Relaxed structures from a DFT study of interstitial Li at the Si core of the Frank partial of vacancy type in SiC (P63mc)

They can include metastable forms and reference structures, such as a clean host or a free molecule. Learned potentials proposed many of the starting structures, and made any amorphous part.

The defect in the dipole's cell (C360LiSi360, charge -1), relaxed in r2SCAN:
721
Lattice="15.9459 -19.0004 0.0069 16.0182 19.0004 0.1043 0 0 12.3107" pbc="T T T"
C 21.252 -8.997 0.05
C 14.193 -6.487 0.045
Si 24.798 -8.036 0.066
C 19.478 -6.548 0.062
Si 15.979 -5.928 0.059
Si 21.232 -5.865 0.065
C 16.025 -4.059 0.087
C 21.244 -4.003 0.078
C 10.706 -3.707 0.061
Si 17.79 -3.436 0.087
Si 12.546 -3.335 0.091
C 17.863 -1.566 0.111
Si 16.126 -0.933 0.129
Si 21.332 -0.901 0.096
C 16.109 0.931 0.148
C 21.234 0.916 0.143
Si 19.52 1.544 0.132
C 8.986 2.866 0.114
C 14.289 3.412 0.143
C 19.488 3.418 0.114
Si 10.732 3.748 0.143
Si 21.256 3.967 0.104
Si 16.031 4.056 0.126
C 10.688 5.607 0.108
Si 7.119 5.748 0.064
C 21.279 5.839 0.092
C 16.01 5.931 0.106
Si 12.459 6.377 0.108
Si 17.774 6.566 0.098
C 7.128 7.656 0.063
C 12.468 8.256 0.091
C 17.769 8.461 0.084
Si 10.661 8.685 0.084
Si 15.994 9.076 0.085
C 10.663 10.568 0.069
C 12.686 -1.51 0.166
Si 10.977 -0.869 0.221
Si 14.38 1.551 0.179
C 11.037 0.92 0.278
Si 9.219 1.024 0.389
Si 6.354 0.229 1.224
C 7.997 -3.319 1.407
Si 4.458 -2.307 1.425
C 4.494 -0.358 1.353
Si 0.794 0.324 1.448
C 16.788 -16.752 1.486
C 18.622 -14.2 1.525
C 13.241 -14.033 1.517
Si 15.036 -13.485 1.523
Si 20.408 -13.518 1.549
C 15.046 -11.567 1.547
C 9.734 -11.099 1.527
Si 13.288 -10.82 1.542
C 7.945 -8.39 1.506
Si 11.513 -8.147 1.541
C 6.164 -5.677 1.48
Si 7.969 -5.227 1.465
C 2.63 -2.903 1.457
Si 27.218 0.575 1.543
C 6.35 2.285 1.48
Si 2.667 2.878 1.478
C 20.403 -11.588 1.574
Si 18.609 -10.995 1.562
C 18.598 -9.096 1.578
C 13.267 -8.928 1.556
C 23.925 -8.744 1.603
Si 16.829 -8.456 1.574
Si 22.117 -8.304 1.593
C 16.841 -6.567 1.595
C 22.115 -6.437 1.604
C 11.518 -6.264 1.555
Si 18.607 -5.935 1.602
Si 13.337 -5.831 1.586
Si 23.86 -5.707 1.603
C 18.64 -4.065 1.622
C 13.394 -3.982 1.625
C 23.831 -3.887 1.606
Si 15.179 -3.416 1.631
Si 20.389 -3.402 1.62
Si 9.815 -3.011 1.603
Si 25.466 -2.967 1.582
C 29.124 -2.94 1.588
C 20.478 -1.548 1.637
Si 24.156 -1.059 1.567
Si 18.721 -0.933 1.65
C 30.902 -0.306 1.577
C 25.297 0.45 1.579
C 27.38 2.535 1.598
Si 29.197 3.033 1.601
Si 8.037 3.309 1.628
C 22.099 3.345 1.643
Si 23.884 3.785 1.609
C 8.03 5.22 1.615
C 23.938 5.641 1.614
C 18.641 5.929 1.638
Si 25.756 5.999 1.621
Si 9.778 6.1 1.64
Si 15.127 6.536 1.643
Si 20.421 6.495 1.63
C 9.798 7.984 1.625
Si 7.983 8.377 1.605
C 15.123 8.424 1.627
C 20.419 8.384 1.619
Si 23.995 8.716 1.617
Si 13.33 8.944 1.627
Si 18.659 9.071 1.62
C 13.318 10.845 1.611
C 18.643 10.973 1.607
Si 11.509 11.306 1.607
Si 22.203 11.41 1.605
Si 16.861 11.63 1.607
C 11.493 13.227 1.601
C 16.843 13.554 1.593
Si 13.222 14.084 1.594
Si 18.641 14.171 1.584
Si 14.984 16.756 1.577
C 15.27 -1.553 1.669
Si 13.545 -0.914 1.702
C 13.558 0.928 1.73
C 18.669 0.927 1.671
Si 22.183 1.478 1.688
Si 16.945 1.561 1.682
C 11.676 3.323 1.693
C 16.89 3.439 1.666
Si 13.408 3.991 1.679
Si 18.643 4.049 1.653
C 13.371 5.843 1.65
C 9.946 -1.179 1.79
Si 11.822 1.508 1.79
C 8.76 -0.07 2.038
C 7.281 -0.562 2.608
Si 7.18 -2.513 2.901
Si 3.568 0.305 2.928
C 14.048 -16.69 3.033
Si 15.879 -16.097 3.031
Si 8.847 -7.853 3.045
C 8.831 -5.951 3.021
Si 5.313 -4.951 3.012
C 5.346 -3.005 2.974
C 1.724 -0.325 2.974
C 3.59 2.237 3.007
Si 5.406 2.908 3.029
C 15.919 -14.171 3.058
Si 17.716 -13.555 3.068
Si 12.387 -13.294 3.06
C 17.72 -11.636 3.095
C 12.389 -11.38 3.077
Si 15.944 -10.967 3.09
Si 21.265 -10.884 3.121
Si 10.638 -10.571 3.068
C 15.936 -9.073 3.107
C 21.252 -8.996 3.127
C 10.601 -8.677 3.074
Si 14.178 -8.364 3.101
Si 19.472 -8.433 3.122
Si 24.798 -8.034 3.143
C 14.194 -6.487 3.122
C 19.478 -6.547 3.14
C 24.798 -6.161 3.143
Si 15.979 -5.928 3.136
Si 21.232 -5.863 3.144
Si 10.659 -5.572 3.094
Si 26.516 -5.251 3.145
C 10.706 -3.707 3.138
Si 22.978 -3.308 3.147
C 26.485 -3.296 3.143
Si 28.213 -2.364 3.135
C 23.136 -1.419 3.145
Li 26.065 -0.979 3.131
C 28.077 -0.26 3.124
Si 29.973 0.357 3.121
Si 24.431 1.278 3.091
C 24.715 3.105 3.142
Si 26.543 3.328 3.145
C 5.386 4.872 3.08
Si 7.119 5.748 3.141
C 7.128 7.656 3.141
C 10.662 10.569 3.146
C 21.305 10.842 3.145
C 15.975 10.98 3.149
Si 14.177 11.552 3.148
Si 19.54 11.582 3.143
C 14.15 13.493 3.137
C 19.529 13.504 3.126
Si 15.932 14.186 3.131
C 15.909 16.116 3.118
Si 17.732 16.75 3.1
C 16.026 -4.059 3.165
C 21.245 -4.001 3.157
Si 17.79 -3.436 3.166
Si 12.546 -3.335 3.168
C 17.864 -1.565 3.189
C 12.686 -1.51 3.244
Si 16.127 -0.933 3.207
Si 21.33 -0.899 3.179
C 16.11 0.931 3.227
C 21.235 0.917 3.219
Si 19.52 1.544 3.209
C 8.986 2.866 3.192
C 14.289 3.412 3.22
C 19.489 3.418 3.192
Si 10.732 3.748 3.221
Si 21.257 3.965 3.182
Si 16.031 4.056 3.204
C 26.611 5.252 3.159
C 10.688 5.607 3.186
C 21.28 5.838 3.169
C 16.01 5.931 3.184
Si 23.079 6.317 3.156
Si 12.458 6.377 3.186
Si 17.774 6.566 3.175
C 23.079 8.198 3.156
C 12.468 8.257 3.169
C 17.769 8.461 3.161
Si 10.66 8.686 3.162
Si 21.324 8.947 3.155
Si 15.994 9.076 3.163
Si 10.977 -0.869 3.298
Si 14.381 1.551 3.257
C 11.037 0.92 3.356
Si 9.219 1.024 3.466
Si 6.354 0.229 4.302
C 4.494 -0.358 4.431
Si 7.969 -5.227 4.542
C 7.997 -3.319 4.484
C 2.63 -2.903 4.535
Si 4.458 -2.307 4.503
Si 0.795 0.324 4.526
C 16.789 -16.752 4.564
C 18.622 -14.2 4.603
C 13.242 -14.032 4.595
Si 15.037 -13.485 4.602
Si 20.409 -13.518 4.627
C 15.046 -11.567 4.624
C 9.734 -11.099 4.605
Si 18.609 -10.995 4.64
Si 13.288 -10.82 4.62
C 13.267 -8.928 4.633
C 7.945 -8.39 4.584
Si 11.513 -8.147 4.619
C 11.518 -6.264 4.633
C 6.164 -5.677 4.558
C 25.303 0.448 4.622
C 6.35 2.285 4.558
Si 2.667 2.878 4.556
C 20.403 -11.588 4.651
C 18.598 -9.096 4.656
C 23.925 -8.744 4.68
Si 16.829 -8.455 4.652
Si 22.117 -8.304 4.671
C 16.841 -6.567 4.673
C 22.115 -6.437 4.681
Si 18.607 -5.935 4.681
Si 13.337 -5.831 4.663
Si 23.861 -5.707 4.684
C 18.64 -4.065 4.701
C 13.394 -3.982 4.703
C 23.831 -3.887 4.687
Si 15.179 -3.416 4.709
Si 20.39 -3.402 4.701
Si 9.815 -3.011 4.681
Si 25.467 -2.966 4.707
C 29.124 -2.94 4.681
C 15.27 -1.553 4.746
C 20.479 -1.547 4.719
Si 24.158 -1.059 4.708
Si 18.722 -0.933 4.729
C 30.903 -0.306 4.655
Si 27.222 0.576 4.701
C 18.672 0.927 4.75
C 27.381 2.536 4.684
Si 29.198 3.034 4.683
Si 8.037 3.309 4.705
C 22.102 3.344 4.721
C 16.891 3.439 4.743
Si 23.885 3.786 4.688
Si 18.644 4.049 4.731
C 8.03 5.22 4.692
C 23.938 5.642 4.692
C 13.371 5.843 4.728
C 18.642 5.928 4.715
Si 25.757 6 4.699
Si 9.778 6.1 4.718
Si 15.127 6.536 4.721
Si 20.422 6.495 4.707
C 9.798 7.984 4.703
Si 7.983 8.377 4.682
C 15.123 8.424 4.705
C 20.42 8.383 4.696
Si 23.995 8.716 4.695
Si 13.33 8.944 4.705
Si 18.659 9.071 4.697
C 13.318 10.845 4.689
C 18.643 10.973 4.685
Si 11.509 11.306 4.684
Si 22.203 11.41 4.682
Si 16.861 11.63 4.685
C 11.493 13.227 4.676
C 16.843 13.554 4.672
Si 13.222 14.084 4.678
Si 18.641 14.171 4.662
Si 14.985 16.756 4.66
Si 13.545 -0.914 4.779
C 13.558 0.928 4.808
Si 22.19 1.476 4.764
Si 16.947 1.561 4.761
C 11.676 3.323 4.771
Si 13.408 3.991 4.756
C 9.946 -1.179 4.868
Si 11.822 1.508 4.868
C 8.76 -0.07 5.116
C 7.281 -0.562 5.686
Si 7.18 -2.513 5.979
Si 3.568 0.305 6.005
C 14.052 -16.688 6.112
Si 15.879 -16.096 6.11
C 15.92 -14.171 6.136
Si 17.716 -13.555 6.146
Si 12.386 -13.295 6.139
Si 10.638 -10.571 6.146
Si 8.847 -7.853 6.122
C 8.831 -5.951 6.099
Si 5.313 -4.951 6.09
C 5.346 -3.005 6.051
C 1.723 -0.325 6.051
C 3.589 2.237 6.085
Si 5.406 2.908 6.106
C 17.72 -11.636 6.172
C 12.389 -11.38 6.155
Si 15.944 -10.968 6.168
Si 21.265 -10.884 6.198
C 15.936 -9.073 6.185
C 21.252 -8.996 6.205
C 10.601 -8.677 6.152
Si 14.178 -8.364 6.178
Si 19.472 -8.434 6.2
Si 24.798 -8.036 6.221
C 14.194 -6.487 6.2
C 19.478 -6.548 6.217
C 24.799 -6.166 6.221
Si 15.979 -5.928 6.214
Si 21.232 -5.865 6.223
Si 10.659 -5.572 6.171
Si 26.518 -5.256 6.225
C 16.026 -4.059 6.243
C 21.244 -4.003 6.236
C 10.706 -3.707 6.216
Si 17.79 -3.436 6.244
Si 12.546 -3.335 6.246
Si 22.978 -3.316 6.234
C 26.488 -3.325 6.225
Si 28.161 -2.322 6.215
C 23.134 -1.429 6.241
C 28.093 -0.261 6.208
Si 29.975 0.359 6.203
Si 24.461 1.255 6.165
C 24.715 3.093 6.216
Si 26.544 3.328 6.231
C 5.386 4.872 6.158
C 26.61 5.253 6.237
Si 7.119 5.748 6.219
C 21.28 5.838 6.246
Si 23.079 6.318 6.234
C 7.128 7.656 6.218
C 23.079 8.198 6.233
C 12.468 8.256 6.247
C 17.769 8.461 6.239
Si 10.661 8.685 6.239
Si 21.324 8.947 6.233
Si 15.994 9.076 6.241
C 10.663 10.568 6.223
C 21.305 10.842 6.223
C 15.975 10.98 6.227
Si 14.176 11.552 6.227
Si 19.54 11.581 6.221
C 14.15 13.493 6.217
C 19.529 13.504 6.204
Si 15.932 14.187 6.21
C 15.909 16.116 6.197
Si 17.732 16.75 6.178
C 17.863 -1.565 6.267
C 12.686 -1.51 6.321
Si 16.127 -0.933 6.285
Si 21.334 -0.901 6.262
C 16.11 0.931 6.304
C 21.243 0.917 6.298
Si 19.525 1.544 6.288
Si 14.381 1.551 6.334
C 8.986 2.866 6.269
C 14.289 3.412 6.298
C 19.49 3.418 6.269
Si 10.732 3.748 6.299
Si 21.257 3.966 6.26
Si 16.031 4.056 6.281
C 10.688 5.607 6.264
C 16.01 5.931 6.261
Si 12.459 6.377 6.264
Si 17.774 6.566 6.253
Si 10.977 -0.869 6.376
C 11.037 0.92 6.433
Si 9.219 1.024 6.544
Si 6.354 0.229 7.379
C 4.494 -0.358 7.509
C 16.789 -16.752 7.641
C 6.164 -5.677 7.636
Si 7.969 -5.227 7.62
C 7.997 -3.319 7.562
C 2.63 -2.903 7.613
Si 4.458 -2.307 7.581
Si 0.794 0.324 7.604
C 6.35 2.285 7.635
Si 2.667 2.878 7.634
C 18.622 -14.2 7.68
C 13.24 -14.034 7.673
Si 15.035 -13.486 7.679
Si 20.408 -13.518 7.704
C 15.046 -11.568 7.702
C 20.403 -11.588 7.729
C 9.733 -11.099 7.682
Si 18.609 -10.995 7.718
Si 13.288 -10.821 7.697
C 18.598 -9.097 7.733
C 13.267 -8.928 7.711
Si 16.829 -8.456 7.73
C 7.945 -8.39 7.662
Si 22.118 -8.304 7.749
Si 11.513 -8.147 7.697
C 11.518 -6.264 7.711
Si 13.337 -5.831 7.741
C 30.907 -0.305 7.734
C 25.296 0.46 7.712
Si 27.194 0.531 7.745
C 16.843 13.554 7.749
Si 18.64 14.171 7.74
Si 14.975 16.757 7.736
C 23.925 -8.746 7.757
C 16.841 -6.567 7.751
C 22.116 -6.439 7.759
Si 18.607 -5.935 7.758
Si 23.863 -5.708 7.762
C 18.64 -4.066 7.778
C 13.394 -3.982 7.781
C 23.84 -3.892 7.765
Si 15.178 -3.416 7.786
Si 20.389 -3.402 7.779
Si 9.815 -3.011 7.758
Si 25.483 -2.956 7.767
C 29.112 -2.931 7.751
C 15.27 -1.553 7.824
C 20.477 -1.547 7.797
Si 24.217 -1.072 7.762
Si 18.722 -0.933 7.807
C 18.672 0.927 7.826
Si 16.947 1.561 7.837
C 27.378 2.525 7.759
Si 29.191 3.028 7.76
Si 8.037 3.309 7.783
C 11.675 3.323 7.848
C 22.098 3.347 7.799
C 16.891 3.439 7.82
Si 23.885 3.782 7.765
Si 13.408 3.991 7.834
Si 18.644 4.049 7.808
C 8.03 5.22 7.77
C 23.938 5.639 7.768
C 13.371 5.843 7.806
C 18.642 5.928 7.793
Si 25.756 5.999 7.777
Si 9.778 6.1 7.795
Si 15.127 6.536 7.798
Si 20.422 6.495 7.784
C 9.798 7.984 7.78
Si 7.983 8.376 7.76
C 15.123 8.423 7.782
C 20.419 8.384 7.774
Si 23.995 8.716 7.773
Si 13.331 8.943 7.782
Si 18.659 9.071 7.775
C 13.319 10.843 7.767
C 18.643 10.973 7.762
Si 11.51 11.304 7.762
Si 22.203 11.41 7.76
Si 16.86 11.631 7.763
C 11.495 13.22 7.755
Si 13.217 14.092 7.753
C 9.946 -1.179 7.945
Si 13.545 -0.914 7.857
C 13.558 0.928 7.885
Si 11.822 1.508 7.946
Si 22.188 1.481 7.852
C 8.76 -0.07 8.194
C 7.281 -0.562 8.764
C 5.346 -3.005 9.129
Si 7.18 -2.513 9.057
C 1.724 -0.325 9.129
Si 3.568 0.305 9.083
C 14.05 -16.69 9.189
Si 15.877 -16.097 9.187
C 15.919 -14.171 9.213
Si 17.716 -13.555 9.223
Si 12.385 -13.296 9.215
C 12.388 -11.381 9.233
Si 15.944 -10.968 9.245
Si 10.638 -10.571 9.224
C 10.601 -8.677 9.23
Si 8.847 -7.853 9.2
C 8.831 -5.951 9.177
Si 10.659 -5.572 9.249
Si 5.313 -4.951 9.168
Si 24.454 1.261 9.235
C 3.59 2.237 9.163
Si 5.406 2.908 9.184
C 5.386 4.872 9.236
C 17.72 -11.636 9.25
Si 21.266 -10.884 9.276
C 15.936 -9.073 9.262
C 21.252 -8.997 9.283
Si 14.177 -8.365 9.256
Si 19.473 -8.434 9.278
Si 24.799 -8.037 9.299
C 14.193 -6.487 9.278
C 19.478 -6.548 9.295
C 24.8 -6.169 9.299
Si 15.979 -5.928 9.292
Si 21.233 -5.863 9.299
Si 26.518 -5.255 9.3
C 16.025 -4.059 9.32
C 21.247 -4.002 9.312
C 10.706 -3.707 9.294
Si 17.789 -3.436 9.321
Si 12.546 -3.335 9.324
Si 22.984 -3.31 9.302
C 26.49 -3.329 9.299
Si 28.159 -2.322 9.29
C 17.862 -1.566 9.344
C 23.144 -1.422 9.3
Si 21.343 -0.902 9.335
C 28.083 -0.27 9.278
Si 29.967 0.356 9.276
C 8.986 2.866 9.347
C 24.712 3.097 9.297
Si 26.544 3.322 9.301
C 19.488 3.418 9.347
Si 21.256 3.968 9.337
C 26.609 5.251 9.314
C 10.688 5.607 9.341
Si 7.119 5.748 9.297
C 21.279 5.839 9.324
C 16.01 5.93 9.339
Si 23.079 6.316 9.311
Si 12.459 6.376 9.341
Si 17.774 6.566 9.331
C 7.129 7.655 9.296
C 23.079 8.197 9.311
C 12.469 8.255 9.324
C 17.769 8.461 9.316
Si 10.661 8.684 9.317
Si 21.324 8.946 9.311
Si 15.994 9.076 9.318
C 10.664 10.566 9.302
C 21.305 10.842 9.3
C 15.975 10.981 9.304
Si 14.176 11.554 9.303
Si 19.54 11.581 9.298
C 14.148 13.496 9.292
C 19.529 13.504 9.282
Si 15.93 14.188 9.286
C 15.906 16.116 9.273
Si 17.73 16.75 9.255
C 12.686 -1.51 9.399
Si 16.126 -0.933 9.362
C 16.11 0.931 9.381
C 21.237 0.917 9.378
Si 19.522 1.544 9.366
Si 14.381 1.551 9.412
C 14.289 3.412 9.375
Si 10.732 3.748 9.376
Si 16.031 4.055 9.359
Si 10.977 -0.869 9.454
C 11.037 0.92 9.511
Si 9.219 1.024 9.622
Si 6.354 0.229 10.457
C 7.997 -3.319 10.64
C 4.494 -0.358 10.587
C 16.789 -16.752 10.719
C 7.945 -8.39 10.739
C 6.164 -5.677 10.713
Si 7.969 -5.227 10.698
C 2.63 -2.903 10.689
Si 4.458 -2.307 10.658
Si 0.794 0.324 10.681
C 6.35 2.285 10.713
Si 2.667 2.878 10.711
C 18.622 -14.2 10.758
C 13.24 -14.034 10.75
Si 15.035 -13.487 10.756
Si 20.408 -13.518 10.782
C 15.046 -11.568 10.78
C 20.403 -11.588 10.807
C 9.733 -11.099 10.76
Si 18.609 -10.995 10.795
Si 13.288 -10.821 10.775
C 18.598 -9.097 10.811
C 13.266 -8.928 10.789
C 23.925 -8.746 10.836
Si 16.829 -8.456 10.807
Si 22.118 -8.304 10.826
Si 11.513 -8.147 10.774
C 16.841 -6.568 10.828
C 22.116 -6.439 10.837
C 11.518 -6.264 10.788
Si 18.607 -5.936 10.835
Si 13.337 -5.831 10.818
Si 23.863 -5.708 10.836
C 23.839 -3.892 10.839
Si 9.815 -3.011 10.836
Si 25.482 -2.956 10.834
C 29.112 -2.931 10.83
Si 24.215 -1.071 10.822
C 30.906 -0.305 10.809
C 25.29 0.462 10.792
Si 27.19 0.531 10.808
C 27.377 2.524 10.834
Si 29.191 3.028 10.835
Si 23.883 3.78 10.843
C 8.03 5.22 10.848
C 23.938 5.638 10.848
Si 7.983 8.376 10.838
C 13.319 10.843 10.844
C 18.643 10.973 10.84
Si 11.511 11.304 10.839
Si 22.203 11.41 10.838
Si 16.86 11.631 10.84
C 11.495 13.22 10.833
C 16.843 13.554 10.826
Si 13.217 14.092 10.829
Si 18.64 14.171 10.817
Si 14.975 16.757 10.812
C 18.639 -4.066 10.855
C 13.394 -3.982 10.858
Si 15.178 -3.416 10.864
Si 20.389 -3.402 10.853
C 15.27 -1.553 10.902
C 20.476 -1.548 10.87
Si 13.545 -0.914 10.935
Si 18.721 -0.933 10.882
C 18.669 0.927 10.904
Si 22.183 1.481 10.926
Si 16.945 1.561 10.915
Si 8.037 3.309 10.861
C 11.675 3.323 10.926
C 22.097 3.348 10.877
C 16.89 3.439 10.898
Si 13.408 3.991 10.911
Si 18.643 4.049 10.886
C 13.371 5.843 10.883
C 18.641 5.928 10.871
Si 25.756 5.999 10.853
Si 9.778 6.1 10.873
Si 15.127 6.536 10.876
Si 20.421 6.495 10.863
C 9.798 7.984 10.858
C 15.123 8.423 10.86
C 20.419 8.384 10.852
Si 23.995 8.716 10.85
Si 13.331 8.943 10.86
Si 18.659 9.071 10.853
C 9.946 -1.179 11.023
C 13.558 0.928 10.963
Si 11.822 1.508 11.023
C 8.76 -0.07 11.271
C 7.281 -0.562 11.841
Si 7.18 -2.513 12.134
Si 5.313 -4.951 12.245
C 5.346 -3.005 12.207
C 1.723 -0.325 12.207
Si 3.568 0.305 12.161
C 3.589 2.237 12.24
C 14.051 -16.689 12.265
Si 15.878 -16.096 12.263
C 15.919 -14.171 12.291
Si 17.716 -13.555 12.301
Si 12.385 -13.295 12.292
C 17.72 -11.636 12.328
C 12.388 -11.381 12.31
Si 15.944 -10.968 12.323
Si 10.638 -10.571 12.301
C 15.936 -9.073 12.34
C 10.601 -8.677 12.307
Si 14.178 -8.364 12.333
Si 8.847 -7.853 12.278
C 8.831 -5.951 12.254
Si 10.659 -5.572 12.327
C 28.089 -0.261 12.349
Si 29.973 0.359 12.349
Si 24.449 1.256 12.316
Si 5.406 2.908 12.262
C 5.386 4.872 12.313
C 15.909 16.116 12.349
Si 17.732 16.75 12.332
Si 21.265 -10.884 12.354
Si 19.472 -8.434 12.355
C 24.799 -6.166 12.377
Si 26.518 -5.256 12.375
Si 22.978 -3.315 12.371
C 26.487 -3.325 12.373
Si 28.16 -2.322 12.365
C 23.132 -1.429 12.359
C 24.713 3.092 12.377
Si 26.542 3.327 12.371
C 26.609 5.252 12.391
Si 23.079 6.317 12.388
C 23.079 8.198 12.388
Si 21.324 8.947 12.388
C 21.305 10.842 12.378
C 15.975 10.98 12.382
Si 14.176 11.552 12.379
Si 19.54 11.581 12.376
C 14.15 13.493 12.368
C 19.529 13.504 12.359
Si 15.932 14.186 12.363
